tetragonal SrMgAsBr [P4/nmm], at the lattice parameters of BaMgAsBr by GLLB-SC -> theoretical bandgap energy 2.69 eV
tetragonal Ba2Zn2AsSbF2 [P4mm], ε_[100] = -1.5%, uniaxial by DFT (LDA) -> V/N 21.1 Å3/atom
MgV2Te4 [C2/m] by HSE12 -> V/N 25.7 Å3/atom
TiMoAuAl [Pmmm] by SevenNet-0 (machine-learned potential) -> incompressibility 154 GPa
cubic Ti6RhNi [Pm-3] by r²SCAN+rVV10 -> V/N 15.1 Å3/atom
tetragonal HfSi5Mo2Ru4 [I4/mmm] by PET-OMAD-S (machine-learned potential) (remark: without LO-TO splitting) -> highest optical phonon frequency at Γ 392 cm^-1
rhombohedral Sb2Se2Te [R-3m], uniaxially strained by -3% along [0001], zero transverse strain by DFT (LDA) -> theoretical bandgap energy 0.00 eV
monoclinic Pb3CdTe4 [C2/m] by DFT (LDA) -> V/N 30.7 Å3/atom
trigonal Hf2TaW2N5 [P3m1] by DFT (r2SCAN) -> enthalpy of formation -0.95 eV/atom
tetragonal ordered Sn2.5Ge0.5C2 [I-4m2] by DFT-PBEsol (remark: without LO-TO splitting) -> highest optical phonon frequency at Γ 594 cm^-1
RhCu2 [C2/m] by MS1 -> enthalpy of formation 0.10 eV/atom
Ba2CaAu [P4/mmm] by DFT (LDA) -> in-plane ρλ product 18.00 10⁻¹⁶ Ω m², c-axis resistivity–mean free path product 26.02 10⁻¹⁶ Ω m²